First-principles data

crystal; system; theory; remark; segregation energy from a substitutional site in bulk CoSi (negative if bound) [eV]
Co substituting for Si at the coincidence interface of B20 CoSi(001) with O-terminated α-quartz SiO2(0001); substituting on the most open Si site, one antisite atom per 1.54 nm², matched at 8:7 surface cells, rotated by 0°, SiO2 strained by 2.9% and 1.8%; r2SCAN meta-GGA; "not checked against measurements; an idealized interface, with no sites tried inside the SiO2; the partner has distorted; the host has moments that may be an artifact; the interface was relaxed in a higher electronic state"; -0.66